First-principles data

With r2SCAN+rVV10 shifted to the HSE06 gap, we obtain for C4H6N2OS in P212121 an a-axis refractive index at 589 nm of 1.74, a refractive index at 589 nm for light polarized along b of 1.79 and an index of refraction along c at a wavelength of 589 nm of 1.77. With r2SCAN+rVV10 shifted to the HSE06 gap, we obtain for C5H8BF3N2 in P21/m a refractive index at 589 nm for light polarized along b of 1.47, a n(589 nm) at 29° from c of 1.65 and a refractive index at 589 nm in a direction 44° from the a axis of 1.68. With r2SCAN shifted to the HSE06 gap, we obtain for Mg2InVN4 in Pmn21 an a-axis refractive index at 589 nm of 2.56, a refractive index at 589 nm for light polarized along b of 2.42 and an index of refraction along c at a wavelength of 589 nm of 2.54. With r2SCAN shifted to the HSE06 gap, we obtain for K6PaO6 in R-3 a refractive index at 589 nm (E ⊥ c) of 1.93 and an index of refraction along c at a wavelength of 589 nm of 3.04.